We ran DD-PBE0 on HSE06 geometries on a complex of a Zn-on-Al substitution and an Y-on-Al substitution (Zn_Al–Y_Al) in alpha-Al2O3 (R-3c, no. 167) (charge +2, spin 3/2, about C1 symmetry, nucleus: Al with 6 O at 1.83 to 2.00 Å, 1.91 Å from the atom with the most spin) (remark: the ground state is unsure) and found that its ²⁷Al quadrupolar coupling constant is -3.33 MHz and its spin-up minus spin-down electron count in the atom's Voronoi cell is -0.009 electrons.

We ran HSE06 on a complex of an Y-on-Al substitution and a Ti-on-Al substitution (Y_Al–Ti_Al) in AlN (charge 0, spin 1/2, about Cs symmetry, nucleus: Al with 4 N at 1.88 to 1.92 Å, 2.99 Å from the atom with the most spin) and found that its ²⁷Al quadrupolar coupling constant is 2.73 MHz, its electric field gradient asymmetry parameter is 0.88, its spin-up minus spin-down electron count in the atom's Voronoi cell is 0.007 electrons, its spin-up minus spin-down s occupation in the atom's PAW sphere is 0.002 electrons, its p contribution to the site's PAW-sphere spin magnetisation is 0.001 electrons and its d-orbital spin population in the atom's PAW sphere is 0.002 electrons.